DFT-LDA predicts that a two-dimensional crystal of FePTe₃ (+1% in-plane uniaxial strain perpendicular to the shortest lattice vector) (remark: doubtful) has a work function Φ of 4.93 eV.